Simulation summary

Task: estimate the r2SCAN molecular dynamics result for a recoiling Sb atom in Sb2Te3 (tetradymite structure, bonded to 6 Te, 140-atom cell at 0 K, at r2SCAN+rVV10's lattice, kicked about 3° off [10-10], 42° from pointing at a bonded neighbour, on a line that passes 2.1 Å from the Te atom 2.4 Å ahead, one trajectory after a recoil of 9.95 eV).
Answer: number of displaced atoms remaining (interstitial, off-site or antisite) 1, N_repl (same-species replacements) 0.00 and final distance of the primary recoil atom from its original lattice site 2.6 Å